DFT results

| Compound | Space group | System | Theory | Remark | Surface energy per unit area [J/m²] |
|---|---|---|---|---|---|
| TiTa$_2$Te$_4$(110) | C2/m, no. 12 | slab thickness = 10.4 Å | optPBE-vdW | doubtful: it includes the strain energy of another functional's geometry | 0.70 |
| La4Te3S | R-3m | (11-20) surface, 4.4 Å film | HSE06 | doubtful: it includes the strain energy of another functional's geometry | 0.74 |
| CaYAuSn | F-43m | (110) surface, 10.3 Å film | r2SCAN+SOC | doubtful: it includes the strain energy of another functional's geometry | 0.73 |
| TiAg$_2$Al(110) | P4/mmm, no. 123 | slab thickness = 6.3 Å | HSE06 | doubtful: it includes the strain energy of another functional's geometry | 1.19 |
| RuCo$_2$Ni$_3$Al$_6$(100) | P2/m, no. 10 | slab thickness = 18.1 Å | PBEsol | - | 2.18 |
| Rb4KI5 | I4/mmm | (100) surface, 10.2 Å film | N12 | doubtful: it includes the strain energy of another functional's geometry | 0.12 |
| GdCu(110) | Pm$\bar{3}$m, no. 221 | slab thickness = 7.3 Å | PBEsol | - | 1.14 |
| MgLaRhGe$_2$(100) | I$\bar{4}$m2, no. 119 | slab thickness = 10.4 Å | HSE06 | doubtful: it includes the strain energy of another functional's geometry | 1.40 |
| Hf$_4$CN(100) | I4$_1$md, no. 109 | slab thickness = 11.3 Å | BEEF-vdW | doubtful: it includes the strain energy of another functional's geometry | 2.37 |
| In$_6$GaSn$_2$(100) | C2/m, no. 12 | slab thickness = 6.2 Å | PBEsol | - | 0.48 |
| AuCu$_2$(001) | I4$_1$/amd, no. 141 | slab thickness = 23.0 Å | r2SCAN+rVV10+SOC | - | 1.57 |
| ScHfIrCu | F-43m | (110) surface, 11.4 Å film | vdW-DF-cx | doubtful: it includes the strain energy of another functional's geometry | 1.99 |
| Zr$_3$Zn$_2$O(001) | P4$_1$32, no. 213 | slab thickness = 3.6 Å | r²SCAN | - | 1.89 |
| CoAsTe(001) | P2$_1$3, no. 198 | slab thickness = 11.8 Å | PBEsol | - | 1.01 |
| Ti$_5$V$_3$C$_2$N$_2$(010) | Cm, no. 8 | slab thickness = 3.4 Å | SOGGA | doubtful: it includes the strain energy of another functional's geometry | 2.73 |
| MnSe$_2$O$_5$(001) | C2/c, no. 15 | slab thickness = 5.1 Å | PBEsol | - | 0.21 |